Computed values

r2SCAN run on tetragonal RbKHgSe (I-4m2) finished: lattice parameter a = 5.736 angstrom, c-axis length = 8.115 angstrom, mass density = 5.027 g cm⁻³, average nearest-neighbour interatomic distance = 3.513 angstrom, mean interatomic distance between selenium and its 8 nearest neighbouring atoms = 3.513 angstrom
r2SCAN run on YNiB2 (Amm2), at 4 GPa finished: density of electronic states g(E) within roughly 0.2 eV on either side of the Fermi level = 0.578 states/eV per atom, average Fermi velocity = 2.827 10⁵ m/s
HSE06 run on Ga3AlPAs3 (R3m) (remark: without LO-TO splitting) finished: highest phonon wavenumber at q = 0 (without LO–TO splitting) = 387 1/cm
r2SCAN run on CoMo3 (Immm) finished: total magnetic moment per atom = 0.53 μB per atom